First-principles data

trigonal YCuSeS (P3m1) | r2SCAN meta-GGA | main Raman peak position 85 cm-1 | percent of the area under the Raman spectrum due to the strongest band 26 | scattering efficiency per unit path length and solid angle of the strongest Raman peak 1500 ×10⁻⁹ per cm per sr | total Raman efficiency S_tot 5900 ×10⁻⁹ per cm per sr | average high-frequency dielectric constant ε_∞ 8.09
Cu2AlBS4 (I-4) | r2SCAN meta-GGA | main Raman peak position 341 cm-1 | percent of the area under the Raman spectrum due to the strongest band 32 | scattering efficiency per unit path length and solid angle of the strongest Raman peak 460 ×10⁻⁹ per cm per sr | total Raman efficiency S_tot 1400 ×10⁻⁹ per cm per sr | average high-frequency dielectric constant ε_∞ 6.79
SrRh2 (Fd-3m) | r2SCAN meta-GGA | main Raman peak position 153 cm-1
tetragonal Ca3Ta2O8 (I4_1/a) | r2SCAN meta-GGA | main Raman peak position 804 cm-1 | percent of the area under the Raman spectrum due to the strongest band 21 | scattering efficiency per unit path length and solid angle of the strongest Raman peak 150 ×10⁻⁹ per cm per sr | total Raman efficiency S_tot 740 ×10⁻⁹ per cm per sr | average high-frequency dielectric constant ε_∞ 3.88
monoclinic Cd2Zn2TeSe3 (C2) | r2SCAN+rVV10 and r2SCAN | main Raman peak position 61 cm-1 | percent of the area under the Raman spectrum due to the strongest band 35 | scattering efficiency per unit path length and solid angle of the strongest Raman peak 290 ×10⁻⁹ per cm per sr | total Raman efficiency S_tot 820 ×10⁻⁹ per cm per sr | average high-frequency dielectric constant ε_∞ 6.86
trigonal KNaTeO3·3H2O (P31c) | r2SCAN meta-GGA | main Raman peak position 758 cm-1 | percent of the area under the Raman spectrum due to the strongest band 17 | scattering efficiency per unit path length and solid angle of the strongest Raman peak 84 ×10⁻⁹ per cm per sr | total Raman efficiency S_tot 500 ×10⁻⁹ per cm per sr | average high-frequency dielectric constant ε_∞ 2.62
triclinic NdCuW2O8 (P-1) | r2SCAN meta-GGA | main Raman peak position 913 cm-1 | percent of the area under the Raman spectrum due to the strongest band 32 | scattering efficiency per unit path length and solid angle of the strongest Raman peak 1900 ×10⁻⁹ per cm per sr | total Raman efficiency S_tot 6000 ×10⁻⁹ per cm per sr | average high-frequency dielectric constant ε_∞ 4.85
hexagonal tungsten carbide (P-6m2) | r2SCAN meta-GGA | main Raman peak position 619 cm-1